First-principles data

When RuCaBa2O6 (I4/m) is calculated with DFT (r2SCAN) (remark: not the ground state), the lattice parameter a is 5.904 Å, the unit-cell edge length c is 8.366 Å, the calculated density is 5.829 g/cm³ and the nearest-neighbor distance averaged over all atoms is 2.143 Å.

When BiTe (P4/mmm) is calculated with r2SCAN+D3(BJ) (remark: doubtful: it includes the strain energy of another functional's geometry), the energy relative to the rock-salt phase is 5.01 meV/atom.

We ran r2SCANh on C6H10N2O4 (Ibam) (at 1.5 GPa) and found that its calculated band gap is 2.18 eV.

We ran hybrid DFT (HSE06) on NbRu5PtAl5 (I-4m2) and found that its calculated band gap is 0.00 eV.